With TM, we obtain for Au6Rb2SiSn (space group R3m, rhombohedral) a volume of 24.7 Å³/atom. Calculations on a neutral Mo vacancy (site 2 of 3) in Mo3NbSe6Te2 (space group P3m1, trigonal) (36-atom cell, μi = μi(pure element)) with r²SCAN (remark: doubtful: it includes the strain energy of another functional's geometry) yield a defect formation energy of 4.05 eV. With LDA, we obtain for Fe2P2U (space group I4/mmm, tetragonal) a density of states within about 0.4 eV of the Fermi level of 1.563 states/eV per atom and a largest spin moment on one atom of 0.000 μB. Calculations on AlRh5Ti4(101) (space group P4/mmm, tetragonal) (5.7 Å thin film) with HSE06 (remark: doubtful: it includes the strain energy of another functional's geometry) yield a surface energy of 2.37 J/m2. Calculations on Hg replacing Tl in Ba2NbO6Tl (space group I4/m, tetragonal) (substitution level 1/4) with r²SCAN yield a lattice constant a of 5.908 Å, a lattice constant c of 8.573 Å, a mean distance from the doped site to its 6 nearest neighbours of 2.267 Å and a change in volume per atom of 0.051 %. Calculations on Fe substituting for Rh in RhCu2 (space group P-3m1) (1 in 9) with r²SCAN+rVV10 yield a density of states within about 0.4 eV of the Fermi level of 0.662 states/eV per atom and a largest spin moment on one atom of 3.139 μB. Calculations on Si replacing P (site 2 of 4) in AsGaIn2P2 (space group Cm, monoclinic) (substitution level 1/12) with HSE06 yield a theoretical widest gap near the Fermi level of 0.990 eV and a theoretical gap between filled and empty levels of 0.000 eV. With HSE06, we obtain for Ge replacing P in CaO8P2Ti (space group C2/m, monoclinic) (substitution level 1/6) a lattice constant a of 8.165 Å, a lattice constant b of 5.279 Å, a lattice constant c of 6.962 Å, a mean distance from the doped site to its 4 nearest neighbours of 1.744 Å and a change in volume per atom of 1.390 %. With PBEsol, we obtain for La2Ni (space group C2/m) a bulk modulus of 35 GPa. Calculations on CuInSnTe3Se (space group P1) with revM06 (remark: doubtful: it includes the strain energy of another functional's geometry) yield an energy of mixing from CuInSnTe4 and CuInSnSe4 in the I-4 structure of 8.864 meV/atom. Calculations on a neutral Au vacancy (next to 2 Au, 6 Ni and 4 Sn) in Ni3Au2CuSn2 (space group Pm) (32-atom cell, from the pure elements) with HSE06 (remark: doubtful: it includes the strain energy of another functional's geometry) yield a defect formation energy of 0.29 eV. With MS0, we obtain for a neutral Ge vacancy (site 2 of 7) in Sn3Ge7Si2 (space group Cm) (36-atom cell, from the pure elements) (remark: doubtful: it includes the strain energy of another functional's geometry) a defect formation energy of 1.83 eV.